formula, symmetry, system, functional, remark, result
Sr3TeSe2, No. 164, n-type carriers, r2SCAN + SOC, -, Seebeck coefficient α for a doping density of 1e+18/cm³ at 300 K -488 μV K⁻¹; Seebeck coefficient α for a doping density of 1e+19/cm³ at 300 K -293 μV K⁻¹; Seebeck coefficient α for a doping density of 1e+20/cm³ at 300 K -119 μV K⁻¹; Seebeck coefficient α for a doping density of 1e+21/cm³ at 300 K -30 μV K⁻¹
VIrGe, No. 216, temp. 300 K, r2SCAN, -, cutoff frequency for 50% of the phonon heat transport 72 1/cm; cutoff frequency for 90% of the phonon heat transport 150 1/cm
willemite (Zn2SiO4), -, positive charge carriers (holes), HSE06 + SOC, -, Seebeck coefficient α for a doping density of 1e+18/cm³ at 900 K 820 μV K⁻¹; Seebeck coefficient α for a doping density of 1e+19/cm³ at 900 K 622 μV K⁻¹; Seebeck coefficient α for a doping density of 1e+20/cm³ at 900 K 424 μV K⁻¹; Seebeck coefficient α for a doping density of 1e+21/cm³ at 900 K 230 μV K⁻¹
Rb3Sb2Br9, P-3m1, holes, HSE06 + SOC, -, Seebeck coefficient α for a doping density of 1e+18/cm³ at 900 K 637 μV K⁻¹; Seebeck coefficient α for a doping density of 1e+19/cm³ at 900 K 439 μV K⁻¹; Seebeck coefficient α for a doping density of 1e+20/cm³ at 900 K 242 μV K⁻¹; Seebeck coefficient α for a doping density of 1e+21/cm³ at 900 K 56 μV K⁻¹
Sn3W(PO4)6, No. 146, -, r2SCAN, -, high-frequency relative permittivity 2.94; ionic dielectric constant 4.65; refraction index 1.72; refractive index anisotropy (Δn) 0.014; reflectance in the transparent region below the gap 0.069; electronic polarizability 44.0 Å³ per formula unit
Ag6GeO4(SO4), No. 141, "Ge 3d core electrons, reference: germanium, in space group 227", r2SCAN, -, BE relative to EF 29.41 eV; core-level ΔEb 0.05 eV; initial-state contribution to the binding energy shift -0.45 eV; screening contribution to the core-level shift 0.50 eV
AlB2-type ZrB2, P6/mmm, electrons, r2SCAN + SOC, "The undoped crystal's own electrons and holes change the coefficient by 10 μV/K or more up to 10²¹ per cm³ at 300 K, up to 10²¹ at 600 K and up to 10²¹ at 900 K, and the second set's often at heavier doping and lower temperature too. Those values hang on the overlap, and on giving electrons and holes the same relaxation time. r2SCAN can close a real gap. HSE06 gives these bands no gap", Seebeck coefficient α for a doping density of 1e+18/cm³ at 900 K -33 μV K⁻¹; Seebeck coefficient α for a doping density of 1e+19/cm³ at 900 K -33 μV K⁻¹; Seebeck coefficient α for a doping density of 1e+20/cm³ at 900 K -33 μV K⁻¹; Seebeck coefficient α for a doping density of 1e+21/cm³ at 900 K -30 μV K⁻¹
Ni2Mo3O8, No. 186, -, r2SCAN+U, -, sum of the 0 K compliance matrix elements S11 and S12 2.52 1/TPa; elastic compliance S13 at 0 K -1.14 1/TPa; elastic compliance S33 at 0 K 4.93 1/TPa
Mg2PdO4, No. 65, temp. 600 K, r2SCAN, -, median velocity of phonons carrying heat along the worst-conducting direction 3.0 km/s; τ_median of heat carriers along the axis of smallest κ 6.8 ps
NaErGeO4, No. 62, -, r2SCAN, -, isochoric specific heat capacity (298 K) 0.413 J/g·K
Rb2Li5B7O14, No. 40, -, r2SCAN, -, ε(0) 6.0
ZnIn2SeS3, No. 1, temp. 600 K, r2SCAN+rVV10, -, "κ_lat (a axis) 2.8 W m-1 K-1; κL,b 2.8 W m-1 K-1; phonon thermal conductivity parallel to c 3.3 W m-1 K-1"
MgCdSeS, No. 160, -, r2SCAN and r2SCAN+rVV10, -, wavenumber of the highest-lying longitudinal polar phonon 356 1/cm
BAsO3, No. 14, temp. 300 K, r2SCAN+rVV10, -, lattice thermal conductivity κL of an individual 100 nm crystallite along the a axis 1.4 W m-1 K-1; phonon thermal conductivity in the b direction inside one 100 nm grain 1.6 W m-1 K-1; κL along c in a single 100 nm grain 1.9 W m-1 K-1
TiMnIrGe, F-43m, -, r2SCAN, signs depend on the cell's orientation, e14 -0.54 C/m²
CsSmS2, No. 194, n-type carriers, HSE06, -, Seebeck coefficient α for a doping density of 1e+18/cm³ at 300 K -517 μV K⁻¹; Seebeck coefficient α for a doping density of 1e+19/cm³ at 300 K -321 μV K⁻¹; Seebeck coefficient α for a doping density of 1e+20/cm³ at 300 K -142 μV K⁻¹; Seebeck coefficient α for a doping density of 1e+21/cm³ at 300 K -34 μV K⁻¹